BiSbSeTe2, sheet, -3% biaxial strain in its plane | r2SCAN+D3(BJ) | hole effective mass (harmonic mean over directions) 0.266 m_0 | strain energy Es 16.52 meV/atom | average in-plane stress σ2D (+ tensile, − compressive) -2.939 N/m
HfCoSi4 (Amm2) | PBE | formation enthalpy -0.26 eV per atom
palladium nickel silicide PdNi3Si8 (#65) | SevenNet-0 (machine-learned potential) | lowest ω_opt(Γ) (< 0 if imaginary) -29.42 cm^-1
TiNbCAl (#160) | PET-MAD-S 1.6 (machine-learned potential) (remark: without LO-TO splitting) | maximum zone-center phonon frequency (no LO-TO splitting) 658 cm^-1
Ge7Si (#156), under uniaxial strain of -1.5% in the [11-20] direction | PET-OMAD-S (machine-learned potential) | lowest ω_opt(Γ) (< 0 if imaginary) 48.99 cm^-1
tantalum tungsten silicide TaWSi2 (#166) | PBE | volume 16.5 A^3/atom
CSi3 (#166) | r2SCAN | volume 15.3 A^3/atom
TiO2(B), under uniaxial strain of -3% in the [010] direction | PET-OMat-S (machine-learned potential) | strain energy Es 7.992 meV/atom | axial stress under uniaxial loading (tensile positive) -6.854 GPa
SnSi4Ge11 (#6), (010) plane strained biaxially by -1% | r2SCAN | strain energy Es 2.791 meV/atom | mean in-plane stress (negative in compression) -1.833 GPa
Sn2SSeTe2 (#8), at the lattice parameters of Mo2SSeTe2 | LDA | average DOS within approximately ±0.4 eV of the Fermi level 0.509 states/eV per atom
NaNbN2 (R-3m), +1% biaxial strain in the (0001) plane | SCAN | volume 12.2 A^3/atom
CdZn3S3Se (#8) | PET-MAD-S 1.6 (machine-learned potential) | bulk modulus 67 GPa